Calculations on the silver bismuth thallium selenide Ag<sub>2</sub>BiTlSe<sub>4</sub> (No. 12) with PET-OMat-S (machine-learned potential) (remark: without LO-TO splitting) yield a top zone-centre optical mode of 147 cm⁻¹.
Calculations on SnClF<sub>3</sub> (No. 63) (at 4 GPa) with MACE-MPA-0+D3(BJ) (machine-learned potential) (remark: without LO-TO splitting) yield a top zone-centre optical mode of 646 cm⁻¹.
Calculations on the Pt-Ga-Pb compound Pt<sub>10</sub>GaPb (No. 47) with DFT (PBEsol) (remark: without LO-TO splitting) yield a top zone-centre optical mode of 198 cm⁻¹.
With optB88-vdW, we obtain for GaBN<sub>2</sub> (No. 115) (remark: without LO-TO splitting) a top zone-centre optical mode of 925 cm⁻¹.
Calculations on Zr<sub>5</sub>Si<sub>2</sub>C<sub>3</sub> (No. 166) with PET-MAD-S 1.6 (machine-learned potential) (remark: without LO-TO splitting) yield a top zone-centre optical mode of 626 cm⁻¹.
Calculations on In<sub>6</sub>AsSb<sub>5</sub> (No. 25) with DFT (PBEsol) (remark: without LO-TO splitting) yield a top zone-centre optical mode of 203 cm⁻¹.
Calculations on the Sr-Au-Zn compound Sr<sub>2</sub>AuZn (No. 11) with PET-OMat-S (machine-learned potential) (remark: without LO-TO splitting) yield a top zone-centre optical mode of 125 cm⁻¹.
With PET-OMat-S (machine-learned potential), we obtain for RbTiSe2 (C2/c) (remark: without LO-TO splitting) a top zone-centre optical mode of 345 cm⁻¹.
With MACE-MPA-0 (machine-learned potential), we obtain for the magnesium ruthenium phosphide MgRu<sub>2</sub>P (No. 63) (remark: without LO-TO splitting) a top zone-centre optical mode of 448 cm⁻¹.
With SevenNet-l3i5 (machine-learned potential), we obtain for Ti<sub>3</sub>WS<sub>4</sub>Se<sub>4</sub> (No. 160) (remark: without LO-TO splitting) a top zone-centre optical mode of 359 cm⁻¹.
With PET-OMat-S (machine-learned potential), we obtain for the Ca-Pt-Ag compound CaPt<sub>4</sub>Ag (No. 216) (remark: without LO-TO splitting) a top zone-centre optical mode of 229 cm⁻¹.
With SevenNet-l3i5 (machine-learned potential), we obtain for the magnesium cobalt germanide Mg<sub>2</sub>Co<sub>2</sub>Ge (No. 127) (remark: without LO-TO splitting) a top zone-centre optical mode of 275 cm⁻¹.